DFT results

O vacancy in the near-interface region of crystalline monoclinic ZrO$_{2}$(001) on amorphous SiO$_{2}$, 3.5 Å into the monoclinic ZrO2 from interface 2, at a site bonded to 3 Zr | HISS (remark: one site in one model; shallow levels aren't counted; the defect moves or rebonds away from this site; a nearby site is lower; a lower state of another sort isn't counted) | favoured charge state with the Fermi level at the valence band edge of monoclinic ZrO$_{2}$ 2 e | stable charge state at E$_{F}$ = E$_{CBM}$ of monoclinic ZrO$_{2}$ 0.00 e